Q: What does r2SCAN give for Ta3C2 (space group P-3m1)?
A: The misfit strain for the best symmetry-preserving match to AlN(0001) is 0.7 %, the MCIA on AlN(0001) (mismatch ≤ 2%) is 8 Å², the epitaxial strain on AlN(0001) (best simple symmetry-preserving lattice match) is 0.7 % and the lattice mismatch strain with the AlN(0001) substrate at the best simple match is 0.7 %.

Q: What does r2SCAN+rVV10 give for orthorhombic ZrSi2(010) covered by cubic Au(100)?
A: The shortest interatomic distance across the interface is 2.42 Å.

Q: What does r2SCAN+rVV10 give for trigonal La2O2S(0001) covered by cubic LiF(100), lattice match 2?
A: The ideal work of separation (W_sep) is 0.446 J/m², the shortest interatomic distance across the interface is 1.98 Å and the interface dipole barrier is -0.163 eV.

Q: What does r2SCAN+rVV10 give for orthorhombic RuAs2(101) covered by cubic CaS(100)?
A: The ideal work of separation (W_sep) is 0.725 J/m², the shortest interatomic distance across the interface is 2.51 Å and the interface dipole barrier is -1.34 eV.